Simulation summary

| Compound | Symmetry | Method | Magnetization M [Bohr magnetons per atom] |
|---|---|---|---|
| Pt₈Ag | P3̄1m, no. 162 | r2SCAN | 0.0 |
| CaLa8Sc7O24 | P-1 | PBEsol | 0.0 |
| Li₈TaNb₇O₂₄ | R3, no. 146 | r2SCAN | 0.0 |
| chalcopyrite cadmium germanium diphosphide | I4̄2d, no. 122 | HSE06 | 0.0 |